Calculated properties

With MACE-MPA-0 (machine-learned potential), we obtain for the (110) surface of Ti3NbN4 [P4/mmm] (10.8 Å film) a surface energy of 1.1 J/m².
With MACE-MPA-0 (machine-learned potential), we obtain for Mg substituting for In (Mg<sub>In</sub>) in InAl<sub>2</sub>GaO<sub>6</sub> [R3] (sublattice concentration 1/4) a substitution energy of -1.8 eV.